Al0.6875Ga0.3125N/AlN on a (0001) GaN substrate | HSE06+SOC | conduction band discontinuity ΔEc (positive if higher in AlN) 0.552 eV | calculated Eg(Al0.6875Ga0.3125N) 4.45 eV | calculated Eg(AlN) 5.08 eV
Y/Si(111) | DFT-r2SCAN | interface energy per unit area -2.07 J/m^2
NbSi2(10-11) [P6222] deposited on AlN(10-10) [P63mc] | r2SCAN+rVV10 with HSE06 band edges (remark: this method failed a lab check: a barrier's change between two metals on one substrate) | Schottky barrier to the conduction band 2.68 eV | Schottky barrier to the valence band 2.96 eV
P42/mnm IrO2(101) on F-43m CuI(110) | r2SCAN+rVV10 | shortest nearest-neighbor distance across the interface 1.84 angstrom | potential step due to the interface dipole 0.753 eV